Computed values

Formula, Space group, System, Theory, Remark, Result, lab value
InAsSSe₂, P3m1, -, M08-HX, -, calculated energy gap 2.91 eV, -
MnPtNi₆, P4/mmm, periodic 1/1 multilayer, HSE06, -, N(E) within ~0.4 eV of EF 0.445 states/eV per atom; spin polarization near EF -56.60 %; largest atomic spin magnetic moment 3.914 Bohr magnetons, -
Ta₅VPdAu, Pmm2, periodic 3/3 multilayer, r²SCAN, -, mean atomic volume 17.0 A^3/atom, -
ordered PtPdSi₀.₅Ge₀.₅, P4mm, periodic 1/1 multilayer, vdW-DF3-opt2, doubtful: it includes the strain energy of another functional's geometry, formation energy per atom -0.53 eV per atom, -
Ba₂CaMgCd₂Sb₂As₂, Cm, -, PBEsol, -, calculated energy gap 0.28 eV, -
Po₃Bi₂, -, two-dimensional structure, r²SCAN+rVV10, -, calculated energy gap 0.69 eV, -
Mg3Cd3SeSTe4, Cm, 1 + 1 superlattice, r²SCAN, -, mh* (harmonic average over directions) 0.372 mₑ, -
hexagonal cadmium telluride, -, -, PET-OMat-S+D3(BJ) (machine-learned potential), -, isotropic shear modulus μ (Hill approximation) 12.22 GPa; Young's modulus E in the Hill approximation 33.31 GPa; single-crystal elastic constant C11 57.71 GPa; single-crystal elastic constant C12 35.40 GPa; single-crystal elastic constant C13 27.59 GPa; single-crystal elastic constant C33 68.20 GPa, "CdTe (F-43m): shear modulus 14.2 GPa, Young's modulus 38.1 GPa (literature aggregate value)"
CuAgAlFeS₄, P2, periodic 2/2 multilayer, MVS, not the ground state, largest atomic spin magnetic moment 3.718 Bohr magnetons, -
Ti₂RuIr, Fm3̄m, -, optB86b-vdW, -, N(E) within ~0.4 eV of EF 1.217 states/eV per atom, -
CoNiAu₂Cu₂In₂, Pmmm, periodic 2/2 multilayer, HSE06, not the ground state, calculated energy gap 0.00 eV, -
MnFe₃, P4/mmm, -, BLYP, -, N(E) within ~0.4 eV of EF 1.101 states/eV per atom; spin polarization near EF 38.02 %; largest atomic spin magnetic moment 2.248 Bohr magnetons, -